Task: estimate the DFT-r2SCAN result for the Mössbauer signal from 99Ru nuclei in hexagonal Ru1 Sb1 U1 (space group P-62m).
Answer: ⟨δ⟩ relative to Ru metal -0.30 mm/s

Q: What does DFT-r2SCAN give for PaPuN2Se (space group I4mm)?
A: The me* (DOS) is 1.3 mₑ, the CB effective density of states at room temperature is 3.6e+19 per cm³, the spacing of the two lowest conduction bands in the spin channel of the CBM is 0.18 eV, the E_CBM(opposite spin) − E_CBM is 0.26 eV, the effective mass (holes) is 20 mₑ and the DOS effective mass m*_DOS (holes) is 21 mₑ.

Task: estimate the DFT-r2SCAN result for rhombohedral Al1 As1 Ba2 Pd6 (space group R-3m).
Answer: orbital-resolved DOS at EF for Ba 5d (eV⁻¹ per Ba atom) 0.050, orbital-resolved DOS at EF for Pd 4d (eV⁻¹ per Pd atom) 0.10, orbital-resolved DOS at EF for Al 3p (eV⁻¹ per Al atom) 0.038, orbital-resolved DOS at EF for As 4s (eV⁻¹ per As atom) 0.001 and orbital-resolved DOS at EF for As 4p (eV⁻¹ per As atom) 0.19

Task: estimate the DFT-r2SCAN result for rhombohedral Ca1 Pd8 Pt1 Sr2 (space group R-3m).
Answer: formation energy from the elements -0.6 eV atom⁻¹

Q: What does DFT-r2SCAN give for triclinic Mn1 N8 Na4 Np3 (space group P-1)?
A: The m(Mn) is 3.34 μ_B.

Q: What does r2SCAN+rVV10 give for rhombohedral K4 Np1 Pr3 S8 (space group R-3m)?
A: The mn* parallel to the (001) plane is 0.53 mₑ and the conduction-band effective mass along c is 0.80 mₑ.

Task: estimate the DFT-r2SCAN result for monoclinic Ga3 Pd9 Sr1 (space group C2/m).
Answer: ⟨ε2^inter⟩ (800–2500 nm) 36

Q: What does DFT-r2SCAN give for monoclinic Al1 O9 P3 (space group Cc)?
A: The formation energy from the elements is -2.5 eV atom⁻¹.

Q: What does r2SCAN+rVV10 give for monoclinic As1 Ca1 K1 S4 (space group P21/m)?
A: The computed VBM–CBM gap is 2.3 eV.

Q: What does r2SCAN+rVV10 shifted to the HSE06 gap give for triclinic C30H22Br8Cd2N4O12 (space group P-1)?
A: The refractive index at 589 nm in a direction 26° from the b axis is 1.70, the principal refractive index at 589 nm (51° from a) is 1.89 and the principal refractive index at 589 nm (axis inclined 15° to c) is 1.96.

Q: What does DFT-r2SCAN give for orthorhombic Gd2 Li1 Rb1 S4 (space group Cmcm)?
A: The formation energy from the elements is -2.1 eV atom⁻¹.

Q: What does r2SCAN+U+rVV10 give for hexagonal B3 F12 Fe1 (space group P63/m)?
A: The Fe 3d orbital occupancy per atom is 5.5, the mean energy of the filled iron 3d states measured from the valence band edge is -6.17 eV, the B 2p orbital occupancy per atom is 0.8, the mean energy of the filled boron 2p states measured from the valence band edge is -4.48 eV, the F 2p orbital occupancy per atom is 5.5 and the mean energy of the filled fluorine 2p states measured from the valence band edge is -2.36 eV.

Q: What does r2SCAN+U+rVV10 give for Cs2MnCl5 (space group I4mm)?
A: The hole eff. mass (ab plane) is 3.0 mₑ and the c-axis hole effective mass is 1.3 mₑ.

Task: estimate the DFT-r2SCAN result for monoclinic Ni5 Pd5 Pt2 (space group C2/m).
Answer: magnetization 0.50 T and DOS spin polarization at EF -73 %

Q: What does r2SCAN+rVV10 give for trigonal C1 I2 Sc2 (space group P-3m1)?
A: The average volume per atom is 23 Å3/atom.

Q: What does DFT-r2SCAN give for triclinic Ge1 K1 Li3 O4 (space group P-1)?
A: The average K Bader charge is 0.82 e, the average Li Bader charge is 0.89 e, the average Ge Bader charge is 2.36 e and the average O Bader charge is -1.47 e.